Calculated properties

When a (10-10) slab of TaMoFe4 (space group P-3m1) (film thickness 8.1 Å) is calculated with DFT-PBEsol, the magnetization M is 0.72 μ_B/atom.
We ran DFT-r2SCAN on TaMoWReSe8 (space group Pmm2) and found that its calculated E_gap is 0.00 eV.
When Cu10Sn3 (space group P63/m) is calculated with SevenNet-l3i5 (machine-learned potential), the heat of formation is 0.01 eV atom⁻¹.
We ran DFT-HSE06 on Ge_{Al} in Heusler TiCu2Al (sublattice concentration 1/8) and found that its substitutional energy is 0.74 eV.
We ran r²SCAN+D3(BJ) on a (010) slab of La2ZnPtO6 (space group P21/c) (film thickness 11.4 Å) and found that its ionization potential (IP) is 5.42 eV.
When Rb substituting for Ra in RaAs3 (space group C2/m) (1 in 8) is calculated with DFT-r2SCAN, the substitutional energy is 1.41 eV.
When Zr8IrPt15Ag8 (space group I-4m2) is calculated with MS-B86bl, the density of states N(E) averaged over approximately EF ± 0.4 eV is 0.362 states/eV per atom.
We ran DFT (LDA) on Ba2NiO4 (space group I4/mmm) (remark: doubtful: it includes the strain energy of another functional's geometry) and found that its heat of formation is -2.25 eV atom⁻¹.
When ZrAgGe2 (space group P4/nmm) is calculated with DFT-r2SCAN, the volume per atom is 18.0 Å3/atom.
We ran vdW-DF3-opt1 on Cu_{i}[0] in MoVS3Se (space group Pmm2) (24-atom supercell, elemental reference states) (remark: doubtful: it includes the strain energy of another functional's geometry) and found that its E_f is -0.43 eV.
When TaW8 (space group I4/mmm) is calculated with DFT (LDA), the density of states N(E) averaged over approximately EF ± 0.4 eV is 0.406 states/eV per atom.
We ran BEEF-vdW on a thin film exposing the (110) face of SrLa4Ag5 (~8 Å thick, outermost Ag replaced by Zn) and found that its density of states N(E) averaged over approximately EF ± 0.2 eV is 1.285 states/eV per atom.